Compound & Symmetry & System & Method & Result \\
\hline
Y3IrAl3SnGe & P3 & neutral Al vacancy, 27-atom cell & DFT-HSE06 & DOS near E$_{F}$ (about ±0.4 eV) 0.271 states/eV per atom \\
CrSi4P4 & P1 & Pb substituting for P (site 1 of 4), 1 in 16 & DFT-r2SCAN & DOS near E$_{F}$ (about ±0.4 eV) 0.182 states/eV per atom; total magnetization of the cell 9 Bohr magnetons; largest local spin magnetic moment μ$_{spin}$ 2.510 Bohr magnetons \\